1. Ba6Pb2NF (Fm-3m): HSE06 theoretical Eg 0.00 eV
2. Ca3PaNp2N6 (C2/m, No. 12): r2SCAN theoretical Eg 0.00 eV
3. Fr2SeBr4Cl2 (I4/mmm, No. 139): HSE06 theoretical Eg 2.61 eV
4. Ca2Fe3Sb(PO4)6 (R3, No. 146): HSE06 theoretical Eg 3.93 eV
5. Pb2Sb2S5 (Pnma, No. 62): HSE06 theoretical Eg 1.53 eV
6. ErPS4 (I41/acd): HSE06 (remark: 4f levels left out) theoretical Eg 3.19 eV
7. Na2Cd2O3 (P21/c): r2SCAN theoretical Eg 0.65 eV
8. NiSn2F6 (P-3): HSE06 theoretical Eg 4.71 eV
9. Mn4SiO7 (P63): r²SCAN+U theoretical Eg 1.51 eV
10. Zn5TeSe4 (R3m, No. 160): HSE06 theoretical Eg 1.45 eV
11. IrSbAs (P2_1/c, No. 14): HSE06 theoretical Eg 1.28 eV [lab value: IrSbAs (phase not stated): band gap = 0.4 eV (ceramic, approximate thermal gap, sintered sample, data up to 800 K, resistivity versus temperature)]
12. Cm2O2(CN2) (P-3m1, No. 164): HSE06 theoretical Eg 4.57 eV